[DD-PBE0 on HSE06 geometries] monoclinic zirconia, O vacancy neighboring a Sr dopant on a Zr site, charge -1, spin 1/2, on the O site with 3 Zr at a mean 2.09 Å, about C1 symmetry, nucleus: O with 4 Zr at 2.17 to 2.30 Å, 2.18 Å from the atom with the most spin: Fermi contact hyperfine coupling a_iso of ¹⁷O = -23.1 MHz, ¹⁷O dipolar hyperfine coupling T (A∥ = a_iso + 2T) = -2.16 MHz, eQV_zz/h at the ¹⁷O nucleus = -0.92 MHz, ∫(ρ↑ − ρ↓) dV over the atom's Voronoi cell = 0.018 electrons
[r²SCAN on HSE06 geometries] HfZrO4 (space group Pc), Ga on Hf's site next to W on Hf's site, polar orthorhombic phase, Hf and Zr in alternate (001) planes, charge -1, spin 1, about C1 symmetry, nucleus: O with 1 W at 2.05 Å, 1 Hf at 2.11 Å and 1 Zr at 2.15 Å, 2.05 Å from the atom with the most spin (remark: in a test radical the isotropic part was over 25% off the all-electron value): Fermi contact hyperfine coupling a_iso of ¹⁷O = -1.83 MHz, ¹⁷O dipolar hyperfine coupling T (A∥ = a_iso + 2T) = 1.98 MHz
[r²SCAN on HSE06 geometries] rutile tin dioxide, Mn dopant on a Sn site, charge +1, spin 2, about C2v symmetry, nucleus: O with 1 Mn at 1.85 Å and 2 Sn at 2.11 Å, 1.85 Å from the atom with the most spin (remark: in a test radical the isotropic part was over 25% off the all-electron value): Fermi contact hyperfine coupling a_iso of ¹⁷O = -0.33 MHz, ¹⁷O dipolar hyperfine coupling T (A∥ = a_iso + 2T) = 3.06 MHz
[PBEsol on HSE06 geometries] zircon (ZrSiO4), oxygen divacancy, charge -3, spin 1/2, about C1 symmetry, nucleus: O with 1 Si at 1.71 Å and 2 Zr at 2.12 to 2.20 Å, 3.9 Å from the atom with the most spin: Fermi contact hyperfine coupling a_iso of ¹⁷O = 4.38 MHz, ¹⁷O dipolar hyperfine coupling T (A∥ = a_iso + 2T) = -1.10 MHz, eQV_zz/h at the ¹⁷O nucleus = -2.74 MHz, ∫(ρ↑ − ρ↓) dV over the atom's Voronoi cell = 0.001 electrons
[HSE06] monoclinic HfO2 (space group P21/c), Nb on Hf's site next to Sc on Hf's site, charge -1, spin 1/2, about C1 symmetry, nucleus: O with 3 Hf at 2.15 to 2.26 Å and 1 Nb at 2.17 Å, 2.17 Å from the atom with the most spin: Fermi contact hyperfine coupling a_iso of ¹⁷O = 1.56 MHz, ¹⁷O dipolar hyperfine coupling T (A∥ = a_iso + 2T) = -3.86 MHz, eQV_zz/h at the ¹⁷O nucleus = -1.11 MHz, ηQ = 0.20, ∫(ρ↑ − ρ↓) dV over the atom's Voronoi cell = 0.035 electrons, spin-up minus spin-down p occupation in the atom's PAW sphere = 0.008 electrons
[r²SCAN on HSE06 geometries] corundum (alumina), interstitial Co atom, charge 0, spin 1/2, about C1 symmetry, nucleus: O with 4 Al at 1.89 to 2.00 Å and 1 Co at 2.24 Å, 2.24 Å from the atom with the most spin (remark: this charge is never the stable one; in a test radical the isotropic part was over 25% off the all-electron value): Fermi contact hyperfine coupling a_iso of ¹⁷O = -36.0 MHz, ¹⁷O dipolar hyperfine coupling T (A∥ = a_iso + 2T) = -4.85 MHz
[PBEsol on HSE06 geometries] low quartz (silica), S dopant on an O site neighboring a P dopant on a Si site, charge 0, spin 1/2, about C1 symmetry, nucleus: O with 1 P at 1.59 Å and 1 Si at 1.63 Å, 1.59 Å from the atom with the most spin (remark: this charge is never the stable one): Fermi contact hyperfine coupling a_iso of ¹⁷O = -27.0 MHz, ¹⁷O dipolar hyperfine coupling T (A∥ = a_iso + 2T) = -2.26 MHz, eQV_zz/h at the ¹⁷O nucleus = -7.22 MHz, ∫(ρ↑ − ρ↓) dV over the atom's Voronoi cell = 0.016 electrons
[DD-PBE0 on HSE06 geometries] ZnO (zinc oxide), Zn vacancy neighboring a S dopant on an O site, charge +1, spin 1/2, about C1 symmetry, nucleus: O with 4 Zn at 1.92 to 1.99 Å, 3.15 Å from the atom with the most spin: Fermi contact hyperfine coupling a_iso of ¹⁷O = -6.34 MHz, ¹⁷O dipolar hyperfine coupling T (A∥ = a_iso + 2T) = -3.56 MHz, eQV_zz/h at the ¹⁷O nucleus = -0.44 MHz, ∫(ρ↑ − ρ↓) dV over the atom's Voronoi cell = 0.020 electrons
[r²SCAN on HSE06 geometries] monoclinic gallium oxide, Mg dopant on a Ga site neighboring an Al dopant on a Ga site, charge 0, spin 1/2, on the Ga site with 6 O at a mean 2.00 Å and the Ga site with 6 O at a mean 2.00 Å, about C1 symmetry, nucleus: O with 3 Ga at 1.84 to 1.96 Å, 3.05 Å from the atom with the most spin (remark: in a test radical the isotropic part was over 25% off the all-electron value): Fermi contact hyperfine coupling a_iso of ¹⁷O = -6.06 MHz, ¹⁷O dipolar hyperfine coupling T (A∥ = a_iso + 2T) = -6.28 MHz
[r²SCAN on HSE06 geometries] alpha-quartz GeO2 (space group P3121), N on O's site next to Y on Ge's site, charge +1, spin 1/2, about C1 symmetry, nucleus: O with 1 Ge at 1.70 Å and 1 Y at 2.05 Å, 3.3 Å from the atom with the most spin (remark: a lower, rearranged state exists; in a test radical the isotropic part was over 25% off the all-electron value): Fermi contact hyperfine coupling a_iso of ¹⁷O = -1.60 MHz, ¹⁷O dipolar hyperfine coupling T (A∥ = a_iso + 2T) = -2.03 MHz
[HSE06] HfSiO4 (space group I41/amd), Cu on Hf's site, charge 0, spin 3/2, about Cs symmetry, nucleus: O with 1 Si at 1.64 Å, 1 Cu at 2.02 Å and 1 Hf at 2.27 Å, 2.02 Å from the atom with the most spin (remark: a lower, rearranged state exists; the ground state is unsure): Fermi contact hyperfine coupling a_iso of ¹⁷O = -25.1 MHz, ¹⁷O dipolar hyperfine coupling T (A∥ = a_iso + 2T) = -5.30 MHz, eQV_zz/h at the ¹⁷O nucleus = 5.20 MHz, ηQ = 0.56, ∫(ρ↑ − ρ↓) dV over the atom's Voronoi cell = 0.119 electrons, net s-electron spin within the atom's projector augmented-wave sphere = 0.010 electrons
[r²SCAN on HSE06 geometries] MgO (magnesium oxide), Mg vacancy neighboring a N dopant on an O site, charge 0, spin 1/2, about Cs symmetry, nucleus: O with 6 Mg at 1.96 to 2.16 Å, 3.24 Å from the atom with the most spin (remark: this charge is never the stable one; in a test radical the isotropic part was over 25% off the all-electron value): Fermi contact hyperfine coupling a_iso of ¹⁷O = -4.31 MHz, ¹⁷O dipolar hyperfine coupling T (A∥ = a_iso + 2T) = -2.37 MHz
[HSE06] rutile titanium dioxide, Co dopant on a Ti site, charge +1, spin 1, about C1 symmetry, nucleus: O with 3 Ti at 1.94 to 1.98 Å, 2.83 Å from the atom with the most spin (remark: this charge is never the stable one): Fermi contact hyperfine coupling a_iso of ¹⁷O = -1.89 MHz, ¹⁷O dipolar hyperfine coupling T (A∥ = a_iso + 2T) = -1.55 MHz, eQV_zz/h at the ¹⁷O nucleus = 1.80 MHz, ηQ = 0.81, ∫(ρ↑ − ρ↓) dV over the atom's Voronoi cell = 0.016 electrons, net s-electron spin within the atom's projector augmented-wave sphere = 0.001 electrons
[HSE06] antiferrodistortive strontium titanate, Mo dopant on a Ti site, charge -1, spin 3/2, about C4h symmetry, nucleus: O with 1 Ti at 1.88 Å, 1 Mo at 2.02 Å and 4 Sr at 2.78 to 2.80 Å, 2.02 Å from the atom with the most spin, mean of 6 alike (remark: some of the distortion may be the host's own): Fermi contact hyperfine coupling a_iso of ¹⁷O = 3.28 MHz, ¹⁷O dipolar hyperfine coupling T (A∥ = a_iso + 2T) = 0.47 MHz, eQV_zz/h at the ¹⁷O nucleus = -1.15 MHz, ηQ = 0.02, ∫(ρ↑ − ρ↓) dV over the atom's Voronoi cell = 0.056 electrons, net s-electron spin within the atom's projector augmented-wave sphere = -0.001 electrons
[PBEsol on HSE06 geometries] hexagonal La2O3 (space group P-3m1), Sn on La's site, charge 0, spin 1/2, about C3v symmetry, nucleus: O with 1 Sn at 2.09 Å and 3 La at 2.46 to 2.56 Å, 2.09 Å from the atom with the most spin, mean of 3 alike (remark: this charge is never the stable one): Fermi contact hyperfine coupling a_iso of ¹⁷O = -58.7 MHz, ¹⁷O dipolar hyperfine coupling T (A∥ = a_iso + 2T) = -16.8 MHz, eQV_zz/h at the ¹⁷O nucleus = -3.80 MHz, ∫(ρ↑ − ρ↓) dV over the atom's Voronoi cell = 0.119 electrons